P1 Rh1 Se1 in Pmn21 by r²SCAN + SOC => r2SCAN+SOC band gap 0.06 eV
C1 Sb2 Sc1 Y3 in Immm by r²SCAN => unscreened intraband plasma energy 2.74 eV, lowest of the three principal unscreened plasma energies 2.51 eV, lowest volume plasmon energy E_p 14.72 eV, solar absorptance at zero transmittance 59 %, luminous transmittance T_lum for a 10 nm thin film 46 %, hyperbolic bandwidth 0.00 eV
C12H16Cu3N16O2 in C2/m by HSE => theoretical band gap 2.53 eV
O5 P1 Re1 in C2/c by r²SCAN => n(Re 5d) per atom summed over filled states 4.4, occupied Re 5d band centre relative to the VBM -5.57 eV, n(P 3p) per atom summed over filled states 1.0, occupied P 3p band centre relative to the VBM -8.24 eV, n(O 2p) per atom summed over filled states 4.8, occupied O 2p band centre relative to the VBM -6.09 eV
Ag1 Mg2 Pt1 in Fm-3m by r²SCAN => reflectance at 450 nm 68 %, reflectance at 550 nm 61 %, reflectance at 633 nm 81 %, reflectance at 650 nm 83 %
Ca3 Ir1 Zn3 in C2/m by r²SCAN => theoretical fundamental gap including spin–orbit effects 0.00 eV
I6 Na2 Zr1 in R-3 by HSE => theoretical smallest direct band-gap energy E_g,dir 2.67 eV, theoretical fundamental gap including spin–orbit effects 2.32 eV, theoretical direct band gap with SOC 2.35 eV
Sr2Ag2Ge in C2/c by r²SCAN => nearest-neighbour bond length d(Ag–Ge) 2.82 Å, nearest-neighbour bond length d(Sr–Ag) 3.19 Å
Ag1 Na2 P1 S4 in Pmn21 by r²SCAN + SOC => VB spin splitting 0.00 meV, conduction-band spin splitting Δ_c 10 meV
GaGeF5 in Immm by r²SCAN => V/N 14.2 Å³/atom
B2 Co1 Ir1 Sc1 in I-4m2 by r²SCAN => wavelength of the reflectance dip 740 nm, reflectance at the dip minimum 48 %
Hf3 Mg1 in I4/mmm by r²SCAN => avg. Bader vol. (Mg) 6.2 Å³, avg. Bader vol. (Hf) 26.8 Å³